Computed values

## BiSc₃Te₈Tl₄ in R-3m
r2SCAN+rVV10 results
quadrupole coupling size (Sc): 1.88 MHz
highest NQR line (Sc): 0.383 MHz